Computed values

Within r²SCAN, Cd5S3Te2 [C2] is found to have an average bond length from Cd to its 4 closest atoms of 2.666 Å.

Within r²SCAN, ZnCdHg2SeS2Te [Pm] is found to have an average bond length from Cd to its 4 closest atoms of 2.633 Å and an average bond length from Zn to its 4 closest atoms of 2.504 Å.

CdHgZnSe3 [No. 9] was studied in r²SCAN, where its average bond length from Cd to its 4 closest atoms equals 2.649 Å and its average bond length from Hg to its 4 closest atoms equals 2.671 Å.

Within r²SCAN, Mg2Zn2CdS2Te3 [No. 8] is found to have an average bond length from Cd to its 4 closest atoms of 2.645 Å and an average bond length from Zn to its 4 closest atoms of 2.557 Å.

Within r²SCAN, ZnCdHg3STe4 [No. 8] is found to have an average bond length from Cd to its 4 closest atoms of 2.764 Å and an average bond length from Zn to its 4 closest atoms of 2.658 Å.

Within r²SCAN, Zn4CdS3Te2 [No. 1] is found to have an average bond length from Cd to its 4 closest atoms of 2.668 Å.

Within r²SCAN, Cd5SSeTe3 [Cm] is found to have an average bond length from Cd to its 4 closest atoms of 2.746 Å.

PbMg2CdZn2Se6 [No. 8] was studied in r²SCAN, where its average bond length from Cd to its 4 closest atoms equals 2.672 Å and its average bond length from Mg to its 4 closest atoms equals 2.586 Å.

ordered Zn0.5Cd0.5Te [No. 31] was studied in r²SCAN, where its average bond length from Cd to its 4 closest atoms equals 2.829 Å.

MgZnCd2S3Se [Cm] was studied in r²SCAN, where its average bond length from Cd to its 4 closest atoms equals 2.556 Å and its average bond length from Zn to its 4 closest atoms equals 2.404 Å.

Within HSE, ZnCd2HgS3Se [No. 6] is found to have an average bond length from Cd to its 4 closest atoms of 2.563 Å and an average bond length from Zn to its 4 closest atoms of 2.430 Å.

Within HSE, Be2CdSe3 [Cc] is found to have an average bond length from Cd to its 4 closest atoms of 2.618 Å.

Within r²SCAN, SrZnInCdGa [No. 5] is found to have an average bond length from Cd to its 4 closest atoms of 2.813 Å.

Within GGA-PBEsol, Ba2MgCdAu4Zn2 [No. 21] is found to have an average bond length from Cd to its 4 closest atoms of 2.766 Å.

Within r²SCAN, KMgCdInSe2S2 [No. 5] is found to have an average bond length from Cd to its 4 closest atoms of 2.651 Å and an average bond length from Mg to its 4 closest atoms of 2.556 Å.

Cd2Hg3STe4 [No. 8] was studied in r²SCAN, where its average bond length from Cd to its 4 closest atoms equals 2.796 Å.

Within r²SCAN, La2CdPbO4Br2 [Amm2] is found to have an average bond length from Cd to its 4 closest atoms of 2.227 Å.

Within r²SCAN, Cd3HgSSeTe2 [Amm2] is found to have an average bond length from Cd to its 4 closest atoms of 2.726 Å.